Calculated properties

Compound	Symmetry	Case	Theory	Remark	Cell volume per atom [Å³/atom]
Fe-Co-Ni compound Fe3CoNi2	#47	at p = 2.5 GPa	MEAM (force field)	doubtful: it relaxed to a cell whose proportions differ from the given one's by over 8%	11.4